1. Sn(NMe2)4 adsorbed on bare Ir(111), associative (non-dissociative) adsorption at 0.98 nm⁻²: r²SCAN+rVV10 (remark: partly dissociated, with a bond stretched by over 18%; at best metastable, as a reacted form is lower in r2SCAN+rVV10) shortest bond from adsorbate Sn to surface Ir 2.77 Å, shortest bond from adsorbate N to surface Ir 2.11 Å, largest Δr(Sn–N) upon adsorption 0.369 Å, largest Δr(C–N) upon adsorption 0.010 Å